Computed values

The neutral S vacancy (V(S)) in ordered Zr0.5Ti0.5SSe (space group P-3m1, trigonal) (24-atom host supercell) was studied in PBE+D3(BJ), where its average outward displacement of the defect's nearest neighbors equals 0.259 Å and its largest displacement of a host atom equals 0.269 Å.
Within rigid-ion Morse (force field), ordered Ge0.5Si0.5O2 (001) (space group P21/c, monoclinic) (4.7 Å thick layer) is found to have an E_surf of 1.69 J m⁻².
As substituting for Te in InGaSeTe (space group P-6m2) (1 in 8) was studied in PBE+D3(BJ) (remark: doubtful: the moment doesn't fit the electron count, so bands are partly filled on this k-mesh), where its total spin magnetic moment of the cell equals 0.555 μB and its largest atomic spin magnetic moment equals 0.043 μB.
SnSi5C6 (space group P3m1) was studied in PBE, where its B_0 equals 192 GPa.
A neutral Hg vacancy in Mg5Hg3 (space group P63/mcm) (32-atom cell) was studied in PBE, where its density of electronic states g(E) within roughly 0.4 eV on either side of the Fermi level equals 0.341 states/eV per atom.
Within PBE, a (11-20) slab of zinc tin nitride (ZnSnN2) (space group P-6m2, hexagonal) (5.5 Å thick layer) is found to have an average nearest-neighbor distance ⟨d_NN⟩ of 2.069 Å, a distance between the top and bottom atomic planes of the slab of 3.757 Å and a minimum nearest-neighbour distance of 2.024 Å.
Within PBEsol, the (110) surface of LiGaSe2 (space group I-42d) (8.3 Å film) is found to have an E_vac − E_CBM of 3.72 eV.
Substitutional B on the N site (B(N)) (site 3 of 3) in N6Ti5Zr (space group P-3m1, trigonal) (5.56% B doping) was studied in r²SCAN, where its lattice constant a equals 3.052 Å, its c-axis lattice parameter equals 14.96 Å, its doped-site bond distance d_avg, averaged over the 6 nearest neighbours equals 2.198 Å and its volume change per atom equals 1.059 %.
alpha-nickel(II) sulfide (10-10) (space group P63/mmc, hexagonal) (6.0 Å thick layer) was studied in PBE, where its workfunction equals 5.38 eV.
The neutral Nb vacancy (V(Nb)) in δ′-niobium nitride (36-atom host supercell) was studied in WC, where its density of electronic states g(E) within roughly 0.4 eV on either side of the Fermi level equals 0.265 states/eV per atom.
Within revPBE, C2SiW (space group R3m, rhombohedral) is found to have a density of electronic states g(E) within roughly 0.4 eV on either side of the Fermi level of 0.397 states/eV per atom.
Within PW91, ordered Sn0.5Si0.5O2 (space group Cmmm, orthorhombic) is found to have a calculated bandgap of 1.66 eV.
A sheet of titanium disulfide (TiS2) was studied in PBE, where its E_vac − E_CBM equals 6.02 eV.
ordered Si0.5Ge0.25Sn0.25 (11-20) (space group R3m, rhombohedral) (H-capped slab of thickness 10.3 Å) was studied in HSE06, where its E_vac − E_CBM equals 3.19 eV.
Within PBE, Br2Cs2I4Sn (space group Imm2, orthorhombic) is found to have an enthalpy of formation of -1.15 eV atom⁻¹.
C2SiTi (10-10) (space group P63mc, hexagonal) (11.1 Å thick layer) was studied in PBE, where its E_surf equals 1.73 J m⁻².
PtSiTi (110) (space group F-43m, cubic) (4.2 Å thick layer) was studied in rev-vdW-DF2 (remark: doubtful: it includes the strain energy of another functional's geometry), where its E_surf equals 2.22 J m⁻².
Within PBEsol, AlNbRu2 (110) (space group P4/mmm, tetragonal) (8.8 Å thick layer) (remark: doubtful: it includes the strain energy of another functional's geometry) is found to have an E_surf of 2.51 J m⁻².
Within PBE0@PBE, the neutral H vacancy (V(H)) in potassium hexahydridoplatinate (K2PtH6) (space group Fm-3m, cubic) (36-atom host supercell) is found to have a calculated E_gap (HOMO-LUMO) of 2.422 eV, a total spin magnetic moment of the cell of 1 μB and a largest atomic spin magnetic moment of 0.289 μB.
CuPt-ordered InAs0.5Sb0.5 (11-20) (8.8 Å thick layer) was studied in vdW-DF-C09, where its E_vac − E_CBM equals 3.82 eV.
Within r²SCAN, AuGaSc (space group P63mc, hexagonal) is found to have a density of electronic states g(E) within roughly 0.2 eV on either side of the Fermi level of 0.586 states/eV per atom.
rocksalt lutetium monosulfide (001) (10.6 Å thick layer) was studied in PBEsol, where its density of electronic states g(E) within roughly 0.2 eV on either side of the Fermi level equals 0.459 states/eV per atom.
Within PBE, a (111) slab of aluminum (Al) (18.7 Å thick layer) is found to have an average nearest-neighbor distance ⟨d_NN⟩ of 2.853 Å, a distance between the top and bottom atomic planes of the slab of 16.46 Å and a minimum nearest-neighbour distance of 2.853 Å.
O6Se2Sn (space group P21/c, monoclinic) was studied in PBE (remark: doubtful: it includes the strain energy of another functional's geometry), where its enthalpy of formation equals -1.02 eV atom⁻¹.
Within PBE, CoNi3Si8 (space group Cmmm) is found to have a density of electronic states g(E) within roughly 0.4 eV on either side of the Fermi level of 0.196 states/eV per atom.
Within PBE, θ-alumina is found to have an enthalpy of formation of -2.94 eV atom⁻¹. As measured, Al2O3 (α, R-3c) has a formation enthalpy of -1669.8 kJ/mol (298 K).
The neutral Al vacancy (V(Al)) in aluminum nitride (AlN) (36-atom supercell, Al-rich conditions) was studied in PBEsol, where its formation enthalpy equals 9.63 eV.
Within RPBE, the (110) surface of zinc-blende GaAs (space group F-43m) (6.0 Å film) is found to have a VBM depth below vacuum of 4.89 eV. Experimentally, it has an ionisation energy of 5.49 eV ((110) face, photothreshold).
Within PBE+D3, a sheet of ordered Sb2Se0.5Te2.5 (space group C2/m, monoclinic) (2-layer stack) is found to have a VBM depth below vacuum of 4.78 eV.
Bi2GeS2Te2 (10-11) (space group R-3m, rhombohedral) (3.5 Å thick layer) was studied in PBE, where its E_surf equals 0.23 J m⁻².
Within PBE+D3(BJ), a sheet of PbZnTe2 (space group P63mc) (1 layer) is found to have a calculated bandgap of 1.40 eV.
Within PET-MAD-S 1.6 (machine-learned potential), substitutional Sb on the Ge site (Sb(Ge)) (next to 3 C) in CGe3 (space group R3m, rhombohedral) (sublattice concentration 1/21) is found to have a substitution energy E_sub of 0.82 eV.